4H-SiC (space group P63mc), P on Si's site next to interstitial H, 4H polytype, charge 0, Cs symmetry by HSE06 at r2SCAN's lattice -> d(H–P) at the defect 1.593 angstrom